DFT results

formula & space group & case & theory & mean nearest-neighbour (NN) spacing [Å] & d_min(Si–first shell) [Å] & d_max from Si to its first coordination shell [Å] \\
\hline
Sn3SiC4 & P-43m & +2.4% (001) biaxial strain, out-of-plane dimension fixed & PBE & 2.067 & 1.973 & 1.973 \\